First-principles data

crystal & symmetry & system & method & remark & result & experimental value \\
\hline
PbCd3SeTe3 & Pmm2 & - & DD-r2SCANH & - & calculated largest gap near EF 2.026 eV; calculated ε(lowest unoccupied) − ε(highest occupied) 2.026 eV & - \\
AgIn2AsS2 & I-4m2 & - & r2SCAN+rVV10 & - & calculated largest gap near EF 0.208 eV; calculated ε(lowest unoccupied) − ε(highest occupied) 0.208 eV & - \\
AlB5N6 & C2 & - & HSE06 & - & calculated largest gap near EF 5.032 eV; calculated ε(lowest unoccupied) − ε(highest occupied) 5.032 eV & - \\
Sr3Sn2O7 & Cmcm & - & HISS & - & calculated largest gap near EF 5.406 eV; calculated ε(lowest unoccupied) − ε(highest occupied) 5.406 eV & - \\
MgCdZn4Te6 & P3m1 & substitutional silver impurity at the zinc site (Ag_Zn) (site 4 of 4), 1 of 12 replaced & r²SCAN & - & calculated largest gap near EF 1.316 eV; calculated ε(lowest unoccupied) − ε(highest occupied) 0.000 eV & - \\
InGa6Sb7 & P1 & neutral gallium vacancy (V_Ga) (site 3 of 6), 28-atom simulation cell & HSE06 & - & calculated largest gap near EF 0.439 eV; calculated ε(lowest unoccupied) − ε(highest occupied) 0.000 eV & - \\
NaHf2VF11 & C2/m & - & HSE06 & - & calculated largest gap near EF 5.255 eV; calculated ε(lowest unoccupied) − ε(highest occupied) 4.050 eV; maximum spin magnetic moment on a single atom 2.463 μ_B & - \\
C2BiO3 & C2/m & neutral C vacancy, 36-atom cell & HSE06+D3(BJ) & - & calculated largest gap near EF 3.092 eV; calculated ε(lowest unoccupied) − ε(highest occupied) 3.092 eV & - \\
Y2Sc4AlN7 & R-3m & neutral Y-on-Sc antisite (site 1 of 2), 42-atom cell & GW (G₀W₀@HSE06) & - & calculated largest gap near EF 0.896 eV; calculated ε(lowest unoccupied) − ε(highest occupied) 0.896 eV & - \\
rhombohedral BaTiO3 & R3m & Pd substituting for Ti, 1 in 9 & PBEsol & - & calculated largest gap near EF 1.758 eV; calculated ε(lowest unoccupied) − ε(highest occupied) 1.758 eV & undoped BaTiO3 (tetragonal, P4mm): band gap 3.3 eV \\
Al2SiS & I-42d & substitutional selenium impurity at the sulfur site (Se_S), 25% Se substitution & PBEsol & - & calculated largest gap near EF 0.983 eV; calculated ε(lowest unoccupied) − ε(highest occupied) 0.983 eV & - \\
Ga2BN3 & Imm2 & neutral gallium on the boron site (Ga_B), 30-atom simulation cell & HSE06 & - & calculated largest gap near EF 4.071 eV; calculated ε(lowest unoccupied) − ε(highest occupied) 4.071 eV & - \\
InGaSe2 & R3m & substitutional cadmium impurity at the gallium site (Cd_Ga) (site 1 of 2), 1 of 8 replaced & PBEsol+D3(BJ) & - & calculated largest gap near EF 0.283 eV; calculated ε(lowest unoccupied) − ε(highest occupied) 0.000 eV & - \\
Al6NP4As & Pm & neutral nitrogen on the phosphorus site (N_P) (site 1 of 4), 24-atom simulation cell & HSE06 & - & calculated largest gap near EF 0.798 eV; calculated ε(lowest unoccupied) − ε(highest occupied) 0.798 eV & - \\
Sr2CuSi2O7 & P-421m & substitutional lithium impurity at the copper site (Li_Cu), 1 of 4 replaced & HSE06 & doubtful & calculated largest gap near EF 2.583 eV & - \\
GeBi4Te7 & P-3m1 & P substituting for Bi (site 2 of 2), 1 in 12 & HSE06 & - & calculated largest gap near EF 0.879 eV; calculated ε(lowest unoccupied) − ε(highest occupied) 0.879 eV & undoped GeBi4Te7 (P-3m1): band gap 0.21 eV (electrical resistivity) \\